DFT results

With Boltzmann equation in the hybrid HSE06, we obtain for CaAs2O6 in P63/mcm (temperature: 300) an average κL at 300 K (HSE06, BTE) of 19.98 W/m-K, a lattice thermal conductivity along the least conductive direction at 300 K (BTE, HSE06) of 8.05 W/m-K, a lattice thermal conductivity anisotropy ratio κ_max/κ_min at 300 K (BTE, HSE06) of 3.22, a HSE06 mean relative line width of the phonon modes at 300 K from the Peierls-Boltzmann equation of 0.82 % and a relative coherence contribution to the lattice thermal conductivity at 300 K (BTE, HSE06) of 2.33 %.
With DFT (r2SCAN), we obtain for the (3 0 1) facet of ordered Zn6Ga0.5Al1.5Sb4Te5 in P1, #1 (remark: may be polar) an E_surf of 0.50 J m-2.
Experiment gives GeO2 (rutile, P42/mnm) a highest zone-centre phonon of 870 cm⁻¹ (B2g Raman). Calculations on germanium dioxide in Pn-3m, #224 with B3LYP (remark: without LO-TO splitting) yield an ω_max(Γ) of 1005 1/cm.
Calculations on TlIn3S3 in Pnnm, #58 (temperature: 600, bands: hse06, carriers: electrons, doping: 19) with r2SCAN's bands fitted to HSE06's (with spin-orbit coupling) yield an Eg used (HSE06+SOC) of 1.42 eV.
With DFT (r2SCAN), we obtain for Ba2BiCdO6 in R-3, #148 a volume of 15.5 Å³ per atom.
With RPBE, we obtain for K7GeO4(PO4) in P21 (compare: mixture) a RPBE equilibrium volume of 20.97 Å³ per atom and a RPBE formation energy of -1.750 eV per atom.
As measured, ScAlO3 (GdFeO3-type perovskite, Pnma) has a bulk modulus of 218 GPa (isothermal, from high-pressure compression). Calculations on scandium aluminate in Pnma, #62 with DFT (r2SCAN) yield a bulk modulus B of 170 GPa.
Calculations on Mg3Zr12N16 in Im-3m, #229 with DFT (r2SCAN) yield a spectral width of the transparent region above the lowest plasmon frequency of 0.12 eV, a hyperbolic bandwidth of 0.00 eV, a CIELAB chroma of 5, a CIE 1976 lightness (L*) of 40, a CIE a* of -2 and a CIE b* of -5.
With DFT (PBEsol), we obtain for Hf3TiO8 in P-43m a computed direct band gap of 3.51 eV.
Calculations on Ga5As5H5I2BrCl2 in Pmn21 with HSE06+D3 yield a volume of 22.6 Å³ per atom.
Calculations on NiBe3 in Pm-3m, #221 (element: Ni) with r2SCAN, harmonic yield a single-axis r.m.s. atomic displacement √⟨u²⟩ of Ni at T = 298 K (r2SCAN meta-GGA) of 0.078 Å.
Calculations on MgGe4Se5 in R-3m with hybrid DFT (HSE06) yield a computed direct band gap of 0.54 eV.
Calculations on Tb2Ni6ZnAl8Si in Cmmm with DFT (r2SCAN) yield a bulk modulus B of 130 GPa.
With DFT (r2SCAN), we obtain for YCuTe2 in P3m1, #156 a formation energy of -1.06 eV per atom.
Calculations on Li16Cu32GaGe3Si12 in Fmmm, #69 with r2SCAN, for the best-conducting or the mean polarisation yield a lowest plasmon resonance energy (max-conductivity or avg. polarization) of 2.15 eV.
With at 0 K, r2SCAN+rVV10, we obtain for NbTeCl3OF4 in Cm, #8 a max. clamped EO coefficient rij of 16.29 pm/V, a maximum n³r (clamped) of 94.7 pm/V and a clamped (n³r/ε)_max with ε along the field of 13.99 pm/V.
With hybrid DFT (HSE06), we obtain for Y4C3 in I-43d, #220 a computed VBM–CBM gap of 1.14 eV.
With DFT (r2SCAN), we obtain for Mg2ZrAlB8 in P6/mmm a net magnetic moment μ of 0.00 μB/atom.
Calculations on Sc2Zr3Sb3 in P6_3/mcm, #193 with DFT (r2SCAN) yield a formation energy of -0.81 eV per atom.
With DFT (r2SCAN), we obtain for the (10-2) surface of HfB2O5 in P21/c an E_surf of 1.29 J m-2.
Calculations on Zn(OH)2·H2O in P1 with DFT (r2SCAN) yield a lowest zone-centre optical mode frequency of 79 1/cm, a highest zone-centre phonon wavenumber with the longitudinal-optical (LO) correction of 3693 1/cm and a mean wavenumber of the polar vibrational modes of 181 1/cm.
Calculations on DyCuZnAl2 in I4mm, #107 with DFT (PBEsol) yield a bulk modulus B of 98 GPa.
With hybrid DFT (HSE06), we obtain for Nb2O3F3 in P2, #3 a computed direct band gap of 0.83 eV, a ρ_calc of 3.72 g/cc and a ΔE vs. competing phases of 95 meV/atom.
Calculations on CoNi4Be8 in I-42m, #121 with DFT (r2SCAN) yield a volume of 8.9 Å³ per atom.
Calculations on Pb2HfSnO6 in R3, #146 with hybrid DFT (HSE06) yield a computed VBM–CBM gap of 3.98 eV.
Calculations on NaYMg2S4 in P-3m1, #164 with DFT (r2SCAN) yield a volume of 22.8 Å³ per atom.
With DFT (r2SCAN), we obtain for the (1 1 0) facet of CsHgGaTe3 in C2/c, #15 an E_surf of 0.20 J m-2.
With HSE06, on the structure from r2SCAN+U, we obtain for FeNbO4 in Pmmn a high-frequency dielectric constant of 5.70.
Calculations on CsCuZnTiSe4 in Ama2, #40 with HSEsol yield a static relative permittivity of 7.8.
Calculations on BeGaAsTe in P3m1, #156 with r2SCAN+rVV10 (remark: without LO-TO splitting) yield an ω_max(Γ) of 548 1/cm.
Calculations on the (1 0 0) facet of Y4GaS3 in Pm-3m, #221 with DFT (r2SCAN) yield an E_surf of 0.78 J m-2.
With DFT (PBEsol), we obtain for Mg2CuAl3 in P6_3/mmc, #194 a formation energy of -0.10 eV per atom.